Calculated properties

## zinc titanium nitride ZnTiN₂ [P3m1, no. 156]
B1WC results
calculated energy band gap: 2.2 eV

## TaCuSe2 [P63mc]
HSE results
remark: doubtful
calculated energy band gap: 0.3 eV

## LaRh2Zn3 [P6/mmm], +2% uniaxial strain along [1-100]
LDA results
calculated energy band gap: 0.0 eV

## ordered Ti₀.₅Hf₀.₅Ir [P4/mmm, no. 123]
LDA results
calculated energy band gap: 0.0 eV

## intermetallic HfFe₂Sn [Fm3̄m, no. 225]
MVS results
calculated energy band gap: 0.0 eV

## molybdenum niobium nitride Mo₃NbN₄ [I4/mmm, no. 139]
mBEEF results
calculated energy band gap: 0.0 eV

## barium lead fluoride Ba₂PbF₆ [Immm, no. 71], (010) plane strained biaxially by +1.6%, remaining dimensions unchanged
MS-B86bl results
calculated energy band gap: 5.3 eV

## intermetallic ZrRhNiCu [Pmmm, no. 47], +1.5% strain applied along the [001] axis
WC results
calculated energy band gap: 0.0 eV